Simulation summary

Within r2SCAN meta-GGA, YPtAl [P-62m] is found to have a room-temperature resistivity of 45.2 micro-ohm cm.
Within DFT (PBEsol), RbAgZnSe2 [Cmme] is found to have an average electronic part of the relative permittivity of 5.796 and a long-wavelength refractive index n∞ averaged over polarisation directions of 2.408.
Within DFT-LDA, C15 HfCr2 is found to have a mean atomic volume of 13.9 Å3/atom.
Ti2HgI2Br2 [C2/m] was studied in r2SCAN meta-GGA (remark: doubtful: the gap is so narrow that the bands may be inverted), where its effective mass of electrons equals 1.22 m_0.